Calculated properties

Al₂GeSe [I4̄2d, #122]; rSCAN; electron effective mass m*: 0.34 m_e